| formula | system | functional | remark | Arrhenius E<sub>a</sub> of the reaction from the adsorbed state at 250 °C [eV] | log10 of the rate constant from the adsorbed state in s⁻¹ at 250 °C | log k<sub>b</sub> (base 10, backward reaction, s⁻¹) at 250 °C | Arrhenius activation energy of the gaseous product's desorption step, 250 °C [eV] | 250 °C desorption rate constant of the gaseous product, as log10(k/s⁻¹) | decadic logarithm of the reaction probability per incident molecule at 250 °C |
|---|---|---|---|---|---|---|---|---|---|
| a-SiO<sub>2</sub> with a surface OH coverage of 4.1 per nm² | reaction CHO2* + H2O → HCOOH + OH* at a full inhibitor layer of HCOOH (bound by HCOOH + OH* → CHO2* + H2O; 4.1 per nm²), 1.45 nm² cell, gas at 10 Pa | transition-state theory on optB88-vdW//r2SCAN+rVV10 | r2SCAN+rVV10 missed its lab check on layers' densities and losses; one patch of a glass that a learned potential made; the reference surface relaxed to a lower form; the slab has a lower form | 0.38 | 6.7 | 5.8 | 0.45 | 11.8 | -3.7 |